Computed values

a shorted capacitor of polar (Pca21) Hf0.5Zr0.5O2 (111) between Ru(0001) electrodes, 6 cation planes thick, ordered alloy, hcp Ru strained to fit the film, abrupt single-domain model, polarization counted from cubic fluorite, with Zn in place of all the outermost cations and 1 O removed for each outermost cation at its top interface by LDA on r2SCAN+rVV10 geometries (remark: not checked against measurements) -> Δ[(φ$_{n}$,top + φ$_{n}$,bottom)/2] between polarization states (up − down) -0.20 eV, energy difference between polarization states (up minus down) -0.39 J m-2
a shorted capacitor of wurtzite Al0.67Sc0.33N (0001) between Mo(110) electrodes, 8 cation planes thick, ordered alloy with zigzag chains of the rarer cation, bcc Mo strained to fit the film, abrupt single-domain model, with Al in place of all the outermost cations at its top interface by r2SCAN+rVV10 (remark: not checked against measurements) -> Δ[(φ$_{n}$,top + φ$_{n}$,bottom)/2] between polarization states (up − down) -0.07 eV, energy difference between polarization states (up minus down) 0.10 J m-2, bias V$_{TE}$ on the top electrode for degenerate ±P states (linear approximation) -0.05 V
TiN/o-HfO$_{2}$/TiN stack in short circuit ((001)-oriented Pca2_1 film, Ti-terminated (111) electrodes), 8 cation planes thick, rock-salt TiN strained to fit the film, abrupt single-domain model, polarization counted from cubic fluorite, with 1/2 O removed for each outermost cation at its top interface by PBEsol on r2SCAN+rVV10 geometries (remark: not checked against measurements; electrons in the film probably pin an interface's barrier) -> Δ[(φ$_{n}$,top + φ$_{n}$,bottom)/2] between polarization states (up − down) -0.46 eV
W/o-Hf$_{0.5}$Zr$_{0.5}$O$_{2}$/W stack in short circuit ((001)-oriented Pca2_1 film, (110)-oriented metal), 8 cation planes thick, ordered alloy, bcc W strained to fit the film, abrupt single-domain model, polarization counted from cubic fluorite, with Hf in place of all the outermost cations at its top interface by TASK on r2SCAN+rVV10 geometries (remark: not checked against measurements) -> Δ[(φ$_{n}$,top + φ$_{n}$,bottom)/2] between polarization states (up − down) -0.02 eV